First-principles data

Compound	Space group	System	Method	Result
TaZrHf₂Se₈	-	free-standing 2D crystal, εyy = +1%, other strain components zero, y in-plane and ⊥ shortest lattice vector	GGA-PBEsol	average nearest-neighbor distance 2.624 Å; vertical distance between the top and bottom atoms 3.220 Å; shortest Ta nearest-neighbour distance 2.593 Å; longest center-to-vertex distance in the Ta coordination polyhedron 2.602 Å
SnSiO₄	Pc	under uniaxial strain of +3% in the [010] direction, other dimensions fixed	GGA-PBEsol	average nearest-neighbor distance 1.686 Å; shortest Sn nearest-neighbour distance 1.940 Å; longest center-to-vertex distance in the Sn coordination polyhedron 1.946 Å
Al₄Cu₂NiPt	Pmm2	under +2.25% shear between [001] and [010]	GGA-PBE	average nearest-neighbor distance 2.551 Å; shortest Pt nearest-neighbour distance 2.595 Å; longest center-to-vertex distance in the Pt coordination polyhedron 3.087 Å
CoMn₂O₃	Immm	biaxially strained by -2.4% in the (001) plane, cell otherwise fixed	GGA-PBEsol	average nearest-neighbor distance 2.082 Å; shortest Mn nearest-neighbour distance 2.070 Å; longest center-to-vertex distance in the Mn coordination polyhedron 2.106 Å